DFT (r2SCAN) gives LuAlSi (Cmcm) (remark: not checked against measurements) an a-axis ρ₀λ figure of merit in the constant-mean-free-path approximation of 12.5 ×10⁻¹⁶ Ω m², a ρ₀λ product along b (constant mean free path approximation) of 30.3 ×10⁻¹⁶ Ω m², a ρλ along the c axis at constant λ of 20.5 ×10⁻¹⁶ Ω m² and a ρλ averaged over directions at constant λ of 18.6 ×10⁻¹⁶ Ω m².